DFT results

## ZnAlSbTe (Pmc21), temperature: 300
Boltzmann equation in r2SCAN results
average κL at 300 K (BTE, r2SCAN): 12.24 W/mK
minimum over directions of the lattice thermal conductivity κl at 300 K from r2SCAN Boltzmann transport: 11.77 W/mK
κL,max/κL,min at 300 K (r2SCAN, BTE): 1.11
mean phonon Γ/ω (r2SCAN, 300 K): 0.7 %

## CdBe₄Te₅ (I4̄, no. 82), temperature: 300
Boltzmann equation in r2SCAN+rVV10 results
average κL at 300 K (BTE, r2SCAN): 11.82 W/mK
κ_lat along the lowest-conductivity axis (T = 300 K, r2SCAN+rVV10): 11.45 W/mK
maximum-to-minimum directional phonon thermal conductivity ratio at 300 K from vdW-corrected r²SCAN: 1.05
mean relative phonon linewidth at 300 K (dispersion-corrected r2SCAN): 0.6 %
Wigner coherence term as a fraction of the total lattice thermal conductivity at 300 K (r2SCAN, Boltzmann transport): 0.70 %

## PbGe2O6 (P42/mnm), temperature: 300
Boltzmann equation in r2SCAN results
average κL at 300 K (BTE, r2SCAN): 11.49 W/mK
minimum over directions of the lattice thermal conductivity κl at 300 K from r2SCAN Boltzmann transport: 11.30 W/mK
κL,max/κL,min at 300 K (r2SCAN, BTE): 1.05
mean phonon Γ/ω (r2SCAN, 300 K): 1.6 %
r2SCAN coherence fraction κC/(κP + κC) at 300 K: 4.07 %

## MgBe₂Se₃ (Cmc2₁, no. 36), temperature: 300
Boltzmann equation in r2SCAN results
average κL at 300 K (BTE, r2SCAN): 19.89 W/mK
minimum over directions of the lattice thermal conductivity κl at 300 K from r2SCAN Boltzmann transport: 18.39 W/mK
κL,max/κL,min at 300 K (r2SCAN, BTE): 1.14
mean phonon Γ/ω (r2SCAN, 300 K): 0.6 %
r2SCAN coherence fraction κC/(κP + κC) at 300 K: 0.64 %